DFT results

formula & case & theory & remark & result \\
\hline
Al(Me-amd)(N(CH3)2)2 on the mixed Al/Ru termination of RuAl(110) & Me-amd: N,N'-dimethylacetamidinate & rev-vdW-DF2 & - & ΔZPVE on adsorption 0.02 eV; net Bader charge of the adsorbate 0.14 e; work function change upon adsorption at one adsorbate per 1.77 nm² -1.21 eV; largest harmonic frequency of the adsorbed species 3074 cm-1 \\
AlHI2 adsorbed on Al-terminated D023-ZrAl3(110) & - & rev-vdW-DF2 & - & ΔZPVE on adsorption 0.02 eV; net Bader charge of the adsorbate -1.20 e; work function change upon adsorption at one adsorbate per 1.47 nm² 0.21 eV; largest harmonic frequency of the adsorbed species 1279 cm-1 \\
Al(CH3CH(CH2)CH3)2(hfac) adsorbed on Al/Cu-terminated θ-CuAl2(101) & hfac: hexafluoroacetylacetonate & rev-vdW-DF2 & the surface itself rearranges & ΔZPVE on adsorption -0.04 eV; net Bader charge of the adsorbate -1.64 e; work function change upon adsorption at one adsorbate per 1.88 nm² 0.13 eV; largest harmonic frequency of the adsorbed species 3083 cm-1 \\
AlHF2 surface species on a Ni2Al3(10-11) slab with aluminum termination & - & rev-vdW-DF2 & - & ΔZPVE on adsorption 0.02 eV; work function change upon adsorption at one adsorbate per 1.21 nm² 0.39 eV; largest harmonic frequency of the adsorbed species 1873 cm-1 \\